Simulation summary

hexagonal YBa [P63/mmc, #194]
functional: r2SCAN+SOC
heat of formation: 0.31 eV/atom

cubic InMgSrK [F-43m, #216]
functional: optB86b-vdW
remark: doubtful: it includes the strain energy of another functional's geometry
heat of formation: -0.04 eV/atom

tetragonal AgPt2Ta [P4/mmm, #123]
functional: HSE06
heat of formation: -0.45 eV/atom

orthorhombic CaS2 [Immm, #71]
functional: r²SCAN
heat of formation: -1.49 eV/atom